DFT results

beta-tin-type indium antimonide (I$\bar{4}$m2), neutral Sb-on-In antisite defect, 32-atom cell, Sb-rich / DFT-PBEsol / E$_{form}$: 0.3 eV
Cs$_{2}$InBiBrCl$_{5}$ (I4mm) / DFT-PBE / E$_{f}$: -1.4 eV/atom
Ni$_{4}$Mn$_{3}$Al (Im$\bar{3}$m), neutral Mn-on-Ni antisite defect, 32-atom cell / DFT-PBEsol (remark: doubtful) / average outward movement of the atoms coordinating the defect site: 0.004 angstrom / maximum host-atom displacement: 0.054 angstrom
Sn$_{3}$Si$_{3}$N$_{8}$ (P$\bar{6}$), neutral N vacancy (next to 3 Sn), 28-atom cell / DFT (LDA) (remark: doubtful) / total spin magnetic moment of the cell: 1 Bohr magnetons / maximum spin magnetic moment on a single atom: 0.201 Bohr magnetons